Simulation summary

## Ir₅Nb₄Zn in P4/mmm, tetragonal, (101) surface, 8.5 Å slab
r2SCAN meta-GGA results
mean nearest-neighbour distance: 2.641 angstrom
slab thickness d between the centres of the outermost atoms: 7.637 angstrom
closest atom–atom distance: 2.575 angstrom

## Ga4AlPSb4 in Imm2, (100) surface, 4.2 Å film
r2SCAN meta-GGA results
mean nearest-neighbour distance: 2.518 angstrom
slab thickness d between the centres of the outermost atoms: 3.374 angstrom
closest atom–atom distance: 2.281 angstrom

## NbWGe4 in C2/m, (110) surface, 12.4 Å film
DFT (PBEsol) results
mean nearest-neighbour distance: 2.657 angstrom
slab thickness d between the centres of the outermost atoms: 11.22 angstrom
closest atom–atom distance: 2.621 angstrom

## MoReS3Te in Pmn21, sheet, 4 layers
r²SCAN+D3(BJ) results
mean nearest-neighbour distance: 2.447 angstrom
distance between the outermost atomic planes: 22.71 angstrom
mean spacing of neighbouring layers: 6.426 angstrom

## In₂NTi₂ in R3̄m, rhombohedral, (112̄0) surface, 9.4 Å slab
r2SCAN meta-GGA results
mean nearest-neighbour distance: 2.351 angstrom
slab thickness d between the centres of the outermost atoms: 8.172 angstrom
closest atom–atom distance: 1.935 angstrom

## La₂Mg₅Sc in I4/mmm, tetragonal, (100) surface, 12.5 Å slab
r2SCAN meta-GGA results
mean nearest-neighbour distance: 3.116 angstrom
closest atom–atom distance: 2.953 angstrom

## IrRhTa in P6₃/mmc, hexagonal, (101̄0) surface, 7.6 Å slab
r2SCAN meta-GGA results
mean nearest-neighbour distance: 2.500 angstrom
slab thickness d between the centres of the outermost atoms: 6.195 angstrom
closest atom–atom distance: 2.386 angstrom

## BaHfSe₃ in Cmcm, orthorhombic, (001) surface, 5.2 Å slab
HSE06 hybrid DFT results
mean nearest-neighbour distance: 2.709 angstrom
slab thickness d between the centres of the outermost atoms: 3.423 angstrom
closest atom–atom distance: 2.526 angstrom